Calculated properties

crystal & case & method & remark & bond length C-N [Å] & shortest bond length C-C [Å] & longest bond length C-C [Å] & height above the adsorbate-free surface's top heavy atom [Å] \\
\hline
β-Si$_3$N$_4$(0001) termination carrying 6.0 NH$_2$ + 6.0 NH per nm² & C atom (in C4H13N2Si; bonded to N and 3 C) of the adsorbed product of the step N-SiH2(NHtBu)* + NH2 → N-SiH(NH2)(NHtBu)* + H (earlier: SiH2(NHtBu)2 binds at N-H and loses NHtBu as tBuNH2), at a coverage of 0.67/nm² & r2SCAN+rVV10 & the product may have lower forms & 1.47 & 1.53 & 1.54 & 3.1 \\